Computed values

monoclinic TiSbO2 [Pm, No. 6] by r²SCAN+U+rVV10 → calculated E_gap 0.00 eV